DFT results

reaction MoCl5(g) + Si2Cl6(g) + 11/2 H2(g) → MoSi2(s) + 11 HCl(g)
functional: r²SCAN+rVV10//rev-vdW-DF2
remark: this method missed its lab check, putting depositions too far uphill
electronic reaction energy: 3.85 eV
reaction free energy with each gas at 1 bar (200 °C): 1.44 eV
reaction free energy with each gas at 1 bar (300 °C): 0.94 eV
reaction free energy with each gas at 1 bar (400 °C): 0.45 eV

monoclinic HfO₂, hafnium-site scandium (Sc_Hf), charge -1, atom: Hf with 7 O at 2.02 to 2.27 Å, 3.3 Å from the defect
functional: DFT (r2SCAN)
Bader charge of Hf (ground state): 2.64 e
change in the Bader charge of Hf (from the perfect crystal): -0.01 e